Computed values

hybrid DFT (HSE06) predicts that the (11-20) facet of rhombohedral aluminium carbide (6.7 Å thin film) has an EA of 3.00 eV. DFT (PBE) predicts that scandium aluminate (ScAlO3) [R3c] (remark: doubtful) has a conduction-band effective mass of 2.84 m_e. DFT-LDA predicts that the (11-20) surface of InAlN2 [P3m1] (6.7 Å film) (remark: doubtful: it includes the strain energy of another functional's geometry) has a surface energy of 1.71 J m⁻². PW91+U predicts that Eu substituting for K (10-fold site) in K4ZnP2 [R-3m] (1 in 16) (remark: doubtful) has a net spin magnetisation per cell of 7 Bohr magnetons and a maximum spin magnetic moment on a single atom of 6.754 Bohr magnetons. PBE+D3(BJ) gives InGaO2 [P3m1] a cell length a of 3.201 Å, a cell parameter along the c axis of 7.255 Å, a ρ of 5.584 g/cc, a mean distance to the closest neighbouring atom of 1.983 Å and an average spacing between neighboring layers of 7.255 Å. DFT (PBE) gives the Va_O^{0} defect (site 1 of 3) in Ge1 O8 Si3 [C2/m] (periodic cell with 36 atoms) an average outward movement of the atoms coordinating the defect site of -0.037 Å and a greatest distance moved by any host atom of 0.267 Å. MACE-MPA-0 (machine-learned potential) gives Ge2 Ni1 Ru1 [Pmc2_1] a GH of 70.65 GPa, a modulus of elasticity (Hill average) of 180.8 GPa, a Poisson's ratio (Voigt–Reuss–Hill average) of 0.279, a longitudinal sound velocity vl (polycrystalline) of 5.122 km s⁻¹, a polycrystalline shear wave velocity of 2.834 km s⁻¹ and an elastic Debye temperature θD of 386.4 K. PBE+D3(BJ) predicts that the Sn_Bi defect (site 6 of 8) in Bi8 Se3 Te1 [P3m1] (1 out of 32) has a substitutional energy of 0.24 eV. DFT-LDA gives the (110) facet of zinc blende aluminum nitride (9.3 Å thin film) (remark: doubtful: it includes the strain energy of another functional's geometry) a surface energy of 2.56 J m⁻². HSE06@PBE predicts that a sheet of In6Se5S [Cm] (1 layer) (remark: doubtful) has an EA of 4.17 eV. DFT (PBEsol) gives the (11-20) facet of Ge3 Si1 Sn2 [P3m1] (6.3 Å slab, dangling bonds saturated with H) an EA of 3.51 eV. DFT (PBEsol) predicts that the S_Br defect in a sheet of zirconium nitride bromide (ZrNBr) (dopant: S, 12.5%) (remark: doubtful) has a net spin magnetisation per cell of 1 Bohr magnetons and a maximum spin magnetic moment on a single atom of 0.184 Bohr magnetons. vdW-DF predicts that Ge1 O6 Pb1 Ti2 [I4mm] has an E_form of -2.48 eV per atom. PBE+D3(BJ) gives a nanosheet of In2 S1 Se1 [P-3m1] (N = 3 layers) a mean distance to the closest neighbouring atom of 2.598 Å, a geometric thickness (center to center of the outermost atoms) of 21.72 Å and an average spacing between neighboring layers of 8.223 Å. r2SCAN+D4 predicts that indium (In) [Fm-3m] has a computed band gap of 0.00 eV. As measured, In (I4/mmm) has a band gap of 0 eV (a metal, no gap). HSE03 predicts that ScGaO3 [R-3] has a computed band gap of 5.70 eV.